Simulation summary

compound	symmetry	case	theory	remark	result
orthorhombic B4N3P	Amm2	-	PBEsol	doubtful: the gap is so narrow that the bands may be inverted	mean electron effective mass 0.30 m_e
trigonal Ga4NAs3	P3m1	-	PBE+D4	-	volume 20.0 Å³/atom
cubic ordered Al0.25Ga0.75P	P-43m	biaxially strained by +1.5% in the (001) plane	GLLB-SC	-	calculated band gap 2.28 eV
trigonal Rb2LiFeF6	P-3m1	-	PBE	-	lattice constant a 6.077 Å; lattice constant c 5.130 Å; density 3.520 g/cm³; mean distance to the nearest neighbour 2.189 Å
tetragonal Ba2TiSnO6	P4mm	keeping the Pb2TiSnO6 lattice	rVV10	-	calculated band gap 1.38 eV
siderite (ferrous carbonate)	R-3c	biaxially strained by +0.8% in the (0001) plane	SevenNet-l3i5 (machine-learned potential)	-	energy relative to the unstrained cell 0.900 meV/atom; mean in-plane stress, positive in tension 1.766 GPa
tetragonal LiBPbO4	I-4	-	PBEsol	-	hole mass (harmonic mean over directions) 2.584 m_e; shear modulus (Hill average) 33.65 GPa; Young's modulus (Hill average) 87.99 GPa; elastic constant C11 132.6 GPa; elastic constant C12 49.00 GPa
tetragonal ordered BaCl0.4Br1.6	P4/n	-	r²SCAN+rVV10	-	formation energy -2.81 eV/atom